According to r2SCAN, a neutral Al vacancy in Mo5Al22 [Fdd2] (site 16b at 0.02 0.24 0.58, Al-rich) has a formation energy E$_f$ of 1.6 eV.
According to r2SCAN, a neutral vanadium-site vacancy (v$_\text{V}$) in barium vanadium sulfide [No. 9] (V-rich limit) has a formation energy E$_f$ of 4.5 eV.
At the r2SCAN level, a neutral Pd-site vacancy (VPd) in SrPd$_2$Si$_2$ [No. 139] (Pd-rich limit) shows a formation energy E$_f$ of 2.1 eV.
At the r2SCAN level, a neutral Mn-site vacancy (VMn) in higher manganese silicide Mn$_4$Si$_7$ (4i site at (0, 0.5, 0.31), Mn-rich conditions) shows a formation energy E$_f$ of 2.5 eV.
According to r2SCAN, a neutral Sc-site vacancy (VSc) in full-Heusler ScNi$_2$Sn (Sc-rich limit) has a formation energy E$_f$ of 1.8 eV.
According to r2SCAN, a neutral Hg-site vacancy (VHg) in Mg$_2$HgS$_3$ [No. 43] (Hg-rich limit) has a formation energy E$_f$ of 3.2 eV.
At the r2SCAN level, a neutral N vacancy in Zr2InN [P63/mmc] (N-rich) shows a formation energy E$_f$ of 4.6 eV.
According to r2SCAN+U, a neutral O vacancy in BiNi2BP2O10 [P21/m] (site 4f at 0.43 0.05 0.18, O-rich) has a formation energy E$_f$ of 4.8 eV.
At the r2SCAN level, a neutral Hf-site vacancy (VHf) in Hf$_3$GeO$_8$ [No. 215] (Hf-rich limit) shows a formation energy E$_f$ of 16.3 eV.
According to r2SCAN+rVV10, a neutral Ge-site vacancy (VGe) in orthorhombic germanium monosulfide (Ge-rich limit) has a formation energy E$_f$ of 1.5 eV.
At the r2SCAN level, a neutral P-site vacancy (v$_\text{P}$) in V$_4$CP$_2$ [No. 189] (Wyckoff position 1b (0, 0, 0.5), in the P-rich limit) shows a formation energy E$_f$ of 1.9 eV.
At the r2SCAN level, a neutral Ta vacancy in Sr2InTaO6 [P21/c] (Ta-rich) shows a formation energy E$_f$ of 17.4 eV.
According to r2SCAN, a neutral Li vacancy in Li4TaNb3O12 [R3] (site 3a at 0 0 0.25, Li-rich) has a formation energy E$_f$ of 5.6 eV.
According to r2SCAN, a neutral Ba-site vacancy (VBa) in dibarium trisilicate [No. 4] (Wyckoff 2a, (x, y, z) = (0.08, 0.95, 0.61), Ba-rich chemical potentials) has a formation energy E$_f$ of 11.1 eV.
At the r2SCAN level, a neutral Co-site vacancy (VCo) in Y$_3$Co$_2$Ge$_3$ [No. 63] (Co-rich limit) shows a formation energy E$_f$ of 0.9 eV.
According to r2SCAN, a neutral Si-site vacancy (VSi) in ZrCuSi$_2$ [No. 129] (Si-rich growth conditions, 2c site at fractional coordinates (0.25, 0.25, 0.83)) has a formation energy E$_f$ of 2.1 eV.